{"compound": "Ge4IrPt3Th2", "space_group": "P4mm", "method": "r2SCAN meta-GGA", "average volume per atom [Å^3/atom]": 19}
{"compound": "LiPd", "space_group": "P-6m2", "method": "DFT (PBE)", "enthalpy of formation [eV atom⁻¹]": -0.4}
{"compound": "AuRhSn2", "space_group": "P-3m1", "method": "r2SCAN meta-GGA", "enthalpy of formation [eV atom⁻¹]": -0.3}
{"compound": "SrRuZn2", "space_group": "R-3m", "system": "no spin", "method": "r2SCAN meta-GGA", "K0 [GPa]": 73}
{"compound": "Ba2Lu2O9RaU", "space_group": "P-3m1", "method": "r2SCAN meta-GGA", "calculated E_gap [eV]": 1.8}
{"compound": "K2LuInBr6", "space_group": "Pc", "method": "HSE06 hybrid DFT", "calculated direct band gap [eV]": 4.39}
{"compound": "PoSnTh", "space_group": "P4/nmm", "method": "r²SCAN+rVV10", "K0 [GPa]": 72}
{"compound": "Ga2Ti3", "space_group": "P4/mbm", "method": "r2SCAN meta-GGA", "maximum atomic magnetic moment μ_max [μ_B]": 1.08, "saturation magnetic polarisation Js [T]": 0.00, "absolute value of the spin polarization at EF [%]": 0.0, "lowest energy among non-FM spin configurations, referenced to FM [meV per magnetic atom]": -63}
{"compound": "BBaCa2N3", "space_group": "P4/mmm", "method": "r2SCAN meta-GGA", "density ρ [g/cc]": 3.65, "signed distance to the hull of all other phases (positive above) [meV atom⁻¹]": 172, "atomization energy per atom [eV atom⁻¹]": 4.83, "density of states at the Fermi level [per eV per atom]": 0.06}
{"compound": "YAlSi", "space_group": "Cmcm", "method": "r2SCAN meta-GGA", "enthalpy of formation [eV atom⁻¹]": -0.7}
{"compound": "CoGeNaO4", "space_group": "C2/m", "system": "NSP calculation", "method": "r2SCAN meta-GGA", "density ρ [g/cc]": 5.53, "atomization energy per atom [eV atom⁻¹]": 4.52}
{"compound": "Pt2Si4U3", "space_group": "P-62m", "system": "NSP calculation", "method": "r2SCAN meta-GGA", "average volume per atom [Å^3/atom]": 18}
{"compound": "Mg2Sn5", "space_group": "I-4m2", "method": "r2SCAN meta-GGA", "density ρ [g/cc]": 4.78, "signed distance to the hull of all other phases (positive above) [meV atom⁻¹]": 169, "atomization energy per atom [eV atom⁻¹]": 2.76, "density of states at the Fermi level [per eV per atom]": 0.35}
{"compound": "AuHf", "space_group": "P4/nmm", "method": "r2SCAN meta-GGA", "density ρ [g/cc]": 16.17, "atomization energy per atom [eV atom⁻¹]": 5.48, "density of states at the Fermi level [per eV per atom]": 0.47}
{"compound": "Cu2P5Y3Zn2", "space_group": "R3m", "method": "HSE06 hybrid DFT", "calculated E_gap [eV]": 0.0}
{"compound": "FeNa3O4", "space_group": "Pmn21", "method": "r²SCAN+U", "density ρ [g/cc]": 2.74}